DFT results

compound	symmetry	theory	theoretical band-gap energy [eV]
Hg2TeO4	P2/c, monoclinic	HSE06@PBE	1.36